Calculated properties

SrCo2Ga3Al6 (P6/mmm) by DFT (r2SCAN) -> volumetric mass density 4.61 g/cm^3, energy above the convex hull of competing phases 68 meV per atom, E_coh per atom 3.80 eV/atom, D(EF) 0.14 per eV per atom
Mg₄B₂O₃ (P3̄m1, #164) by DFT (r2SCAN) -> magnetization M 0.00 μB/atom
ordered AuSbTe₀.₅Se₀.₅ (P1̄, #2) by r2SCAN+rVV10 -> formation enthalpy -0.13 eV/atom
NaCuSi (Pnma) by r2SCAN, from the optical spectrum -> intraband plasma energy ħω_p 3.68 eV
OsSiS (Pmn21) by hybrid DFT (HSE06) -> V/N 15.1 Å^3/atom
NaLiYScSeS₃ (R3̄m, #166) by DFT (r2SCAN) -> compression modulus 51 GPa
Bi4As2Se3 (P-3m1) by r2SCAN+rVV10 -> volumetric mass density 8.06 g/cm^3, energy above the convex hull of competing phases 30 meV per atom, E_coh per atom 2.95 eV/atom
Li₂LuYFe₂H₁₂ (I4̄2d, #122), element: Li by r2SCAN, harmonic -> r2SCAN-calculated lowest optical vibrational frequency at Γ (minus sign for imaginary modes) 95 cm-1, highest optical phonon frequency at the Gamma point calculated with r2SCAN without LO/TO splitting 1883 cm-1, lowest cell-doubling phonon frequency (r2SCAN, negative if imaginary) 73 cm-1, largest imaginary phonon frequency (r2SCAN, given as negative, 0 if none) 0 cm-1, maximum phonon wavenumber at the r2SCAN level 1884 cm-1, r²SCAN mean phonon frequency 842 cm-1
K4PbGe3 (I-4) by hybrid DFT (HSE06) -> computed E_gap 1.25 eV
lanthanum tritelluride (LaTe₃) (Cmcm, #63) by r2SCAN+rVV10 -> magnetization M 0.00 μB/atom
CuNi₄O₅ (C2/m, #12) by harmonic phonons (r2SCAN+U+rVV10, with PBEsol+U's Born charges) -> r2SCAN+U frequency of the lowest zone-center optical mode (imaginary reported as negative) 186 cm-1, ω_max(Γ) (r2SCAN+U, no LO-TO splitting) 520 cm-1, min ωph(q) over cell-doubling q (r2SCAN+U, < 0 if imaginary) -244 cm-1, largest imaginary phonon frequency (r2SCAN+U, reported as negative, 0 if none) -250 cm-1, phonon ω_max (r2SCAN+U) 579 cm-1
AuAlGeTe₄ (I4̄, #82), temperature: 600, bands: hse06, carriers: holes, doping: 19 by perturbation theory (r2SCAN) -> high-frequency dielectric constant used as input to AMSET 11.9